Simulation summary

1. gaseous WCp, name: (cyclopentadienyl)tungsten: r2SCAN-D4//ωB97X-D3(BJ) (remark: a ground state's spin is unsure; a structure keeps a stray imaginary mode) AEA 0.79 eV
2. gaseous MgH(NEt2), name: (diethylamido)hydridomagnesium: CCSD(T)//ωB97X-D3(BJ) (remark: not checked against measurements; the ion is at best metastable) AEA 0.14 eV, vertical detachment energy of the anion 0.88 eV
3. gaseous AuBr, name: gold monobromide: ωB97M-V//ωB97X-D3(BJ) AEA 2.02 eV
4. gaseous GeCl2(CO), name: carbonyldichlorogermanium: PBE0-D3(BJ)//ωB97X-D3(BJ) (remark: not checked against measurements; another form is lower in this method) AEA to a weakly bound anionic complex of fragments 1.43 eV, VDE of the anion (dissociated into weakly bound fragments) 1.75 eV
5. gaseous Mn(SiH3)(CO)3, name: tricarbonyl(silyl)manganese: ωB97M-V//ωB97X-D3(BJ) (remark: not checked against measurements; a ground state's spin is unsure; spin-contaminated) AEA 1.84 eV
6. gaseous Mo(EtCp)2, name: bis(ethylcyclopentadienyl)molybdenum: ωB97M-V//ωB97X-D3(BJ) AEA 0.47 eV
7. gaseous Ni(CO)2, name: dicarbonylnickel: r2SCAN-D4//ωB97X-D3(BJ) (remark: the double hybrid and the other functionals disagree) AEA 0.78 eV
8. gaseous Ni(CO)3(CNMe), name: tricarbonyl(methyl isocyanide)nickel: PBE0-D3(BJ)//ωB97X-D3(BJ) (remark: not checked against measurements; the double hybrid and the other functionals disagree) AEA to a weakly bound anionic complex of fragments 0.37 eV
9. gaseous SbMe2(OSiMe3), name: dimethyl(trimethylsiloxo)antimony: ωB97M-V//ωB97X-D3(BJ) (remark: not checked against measurements; the ion is at best metastable) AEA -0.01 eV, vertical detachment energy of the anion 1.25 eV